First-principles data

hybrid DFT (HSE06) gives the antimony–vacancy pair (E center) (VGe–SbGe) in germanium (at the measured lattice, charge -2, spin 1/2, about Cs symmetry, nucleus: Sb with 3 Ge at 2.64 to 2.65 Å, part of the defect, 3.37 Å from the atom with the most spin) (remark: probably depends on the cell's size) an e²qQ/h for ¹²¹Sb of 171 MHz, an electric field gradient asymmetry parameter of 0.22, a net spin within the atom's Voronoi cell of 0.006 electrons, an atomic s spin population ρs (PAW sphere) of -0.001 electrons, a p-projected spin magnetization within the atom's PAW sphere of -0.003 electrons and an integrated d spin density inside the atomic PAW sphere of 0.004 electrons.